Crystal & Symmetry & System & Method & Remark & Result & measured \\
\hline
MgCdTe2 & P3m1 & (11-20) surface, 9.1 Å film & LDA & - & theoretical bandgap 2.04 eV & - \\
ordered CsIn0.5Al0.5Br2Cl(100) surface & I4/mmm, No. 139 & d_slab = 7.9 Å & PBEsol & doubtful: the cells may differ in a second way, such as a distortion that only some of them made, so their differences needn't come from the stated change & valence band maximum below the vacuum level 5.80 eV & - \\
ordered Hf0.5Ti0.5Si(010) surface & Pmc21, No. 26 & d_slab = 5.1 Å & LDA & - & work function φ 4.35 eV & - \\
ordered AlP0.8As0.2 & I-4, No. 82 & - & revPBE & doubtful: it includes the strain energy of another functional's geometry & ΔEf -0.60 eV/atom & - \\
ordered Ga0.75Al0.25As(11-20) surface & P3m1, No. 156 & d_slab = 10.0 Å & PBEsol & - & specific surface energy 0.64 J/m² & - \\
ordered NiSi0.5Ge0.5 & Pmc21, No. 26 & - & rev-vdW-DF2 & - & theoretical bandgap 0.00 eV & - \\
ordered Mg0.25Cd0.25Zn0.5O(010) surface & Amm2, No. 38 & d_slab = 8.0 Å & PBE & - & specific surface energy 1.80 J/m² & - \\
ThCr2Si2-type Co2LaP2 & - & substitutional Cl impurity at the P site (ClP), 25% Cl doping & AM05 & - & DOS within ~0.4 eV of EF 0.885 states/eV per atom & - \\
ordered CuIn0.5Al1.5(110) surface & Fmm2, No. 42 & d_slab = 8.8 Å & PW91 & doubtful & DOS within ~0.2 eV of EF 0.314 states/eV per atom & - \\
ZnTi2Si(110) surface & Pmmm, No. 47 & d_slab = 4.5 Å & PET-OMat-S (machine-learned potential) & - & specific surface energy 1.52 J/m² & - \\
beta-Si3N4 & P63/m & O substituting for N (site 1 of 2), 1 in 16 & SevenNet-l3i5 (machine-learned potential) & - & substitution energy E_sub -0.73 eV & - \\
ordered Ga0.5Al0.5N & - & (11-20)-cut slab, around 8 Å in thickness & HSE06@PBE & - & theoretical bandgap 3.42 eV & - \\
alpha-elemental bismuth(0001) surface & - & d_slab = 7.8 Å & r2SCAN & - & mean distance to the closest neighbouring atom 3.074 Å; vertical distance between the film's topmost and bottommost nuclei 5.837 Å; shortest interatomic distance d_min 3.074 Å & - \\
TaNO & C2/m & (100) surface, 12.4 Å film & PET-OMat-S (machine-learned potential) & - & specific surface energy 1.02 J/m² & - \\
ordered ZnS0.5Se0.5(11-20) surface & R3m, No. 160 & d_slab = 7.9 Å & PBE & - & mean distance to the closest neighbouring atom 2.338 Å; vertical distance between the film's topmost and bottommost nuclei 6.512 Å; shortest interatomic distance d_min 2.285 Å & - \\
LaLi3CSe & P3m1, No. 156 & - & PBE & - & elastic stiffness coefficient c13 18.23 GPa; elastic stiffness coefficient c33 113.6 GPa; elastic stiffness coefficient c44 32.27 GPa; VRH Poisson's ratio 0.202; vL (polycrystal) 4.874 km s⁻¹; polycrystalline transverse sound velocity 2.980 km s⁻¹ & - \\
ordered AgBr0.75Cl0.25 & Pm-3m, No. 221 & substitutional Zn impurity at the Ag site (ZnAg) (next to 6 Br), 1/16 substitution & PBE & - & theoretical max. energy gap near EF 0.453 eV; theoretical gap between the highest occupied and lowest unoccupied levels 0.000 eV & - \\
Zn5S4Se & R3m & - & PBE & without LO-TO splitting & ω_max(Γ) 322 cm^-1 & - \\
PtZrGe2 & Pmn21, No. 31 & - & PET-MAD-S 1.6 (machine-learned potential) & without LO-TO splitting & ω_max(Γ) 242 cm^-1 & - \\
IrRuSi4 & P4/mmm, No. 123 & substitutional Fe impurity at the Ru site (FeRu), 1/4 substitution & PBE & - & DOS within ~0.4 eV of EF 0.541 states/eV per atom & - \\
ordered LiTa0.5Nb0.5O3 & R3, No. 146 & - & PBE & - & ΔEf -2.65 eV/atom & - \\
TiGeSi(001) surface & C2/c, No. 15 & d_slab = 10.8 Å & PBEsol & - & mean distance to the closest neighbouring atom 2.551 Å; vertical distance between the film's topmost and bottommost nuclei 9.009 Å; shortest interatomic distance d_min 2.477 Å & - \\
Li7Pb2 & Cmmm & neutral Li-on-Pb antisite (next to 13 Li and 1 Pb), 36-atom cell, Pb-rich & r2SCAN+rVV10 & doubtful: it includes the strain energy of another functional's geometry & E_form 1.76 eV & - \\
ordered Hf0.5Zr0.5O2(010) surface & Pc, No. 7 & d_slab = 15.7 Å & PBE & - & electron affinity (EA) 3.64 eV & - \\
TiGe2O6 & C2 & - & PBEsol & - & conduction-band effective mass 1.20 m0 & - \\
ScLaGe2Si2 & P2, No. 3 & - & PBE & - & DOS within ~0.4 eV of EF 0.460 states/eV per atom & - \\
yttrium nickel borocarbide (YNi2B2C) & I4/mmm, No. 139 & (100) slab, d_slab = 7.1 Å & PBE & - & mean distance to the closest neighbouring atom 1.835 Å; vertical distance between the film's topmost and bottommost nuclei 5.511 Å; shortest interatomic distance d_min 1.458 Å & - \\
GeHfO4 & P63mc & (10-10) surface, 5.2 Å film & HSE06@PBE & - & theoretical bandgap 2.94 eV & - \\
L11 NiCu & R-3m & (11-20) surface, 8.6 Å film & RPBE & doubtful & work function φ 4.00 eV & - \\
GaNiPdAs(010) surface & Pmn21, No. 31 & d_slab = 5.6 Å & r2SCAN+rVV10 & doubtful & DOS within ~0.2 eV of EF 0.425 states/eV per atom & - \\
CuPtIr & P3m1, No. 156 & - & PBE & doubtful & DOS within ~0.4 eV of EF 1.139 states/eV per atom & - \\
ZrO2 & Pca21 & - & PBE0@PBE & - & theoretical bandgap 6.56 eV & ZrO2 (phase not stated): band gap 5.8 eV (indirect) \\